Simulation summary

formula; space group; theory; remark; result; observed
S; P3221; PET-MAD-S 1.6+D3(BJ) (machine-learned potential); without LO-TO splitting; top optical phonon 459 cm⁻¹; S (orthorhombic (rhombic), Fddd): highest zone-centre phonon 477 cm⁻¹ (100 K, Raman-active Ag internal mode, Raman scattering)
BFeNi; Ima2, No. 46; DFT-PBE; -; net moment 0.82 μB per atom; -